DFT results

Crystal & Space group & Case & Method & Result \\
\hline
monoclinic SiGeCOS & Cc & - & PBE & average bond length from Ge to its 2 closest atoms 1.866 Å; average bond length from Si to its 2 closest atoms 1.711 Å \\
Zn5S4Se & R3m & (11-20) surface, 3.9 Å film & PW91 & EA 3.04 eV \\